Na$_{2}$PdH$_{6}$ [Fm$\bar{3}$m, no. 225], +2% uniaxial deformation along [001] / PBEsol / V/N: 10.7 Å³/atom
Sc$_{2}$ZnAl$_{3}$ [P6$_{3}$/mmc, no. 194] / HSE06 / DOS within ~0.4 eV of E$_{F}$: 0.551 states/eV per atom / VRH shear modulus G: 64.58 GPa / Young's modulus (Voigt–Reuss–Hill average): 156.1 GPa / single-crystal elastic constant C11: 181.7 GPa / single-crystal elastic constant C12: 46.44 GPa / single-crystal elastic constant C13: 46.54 GPa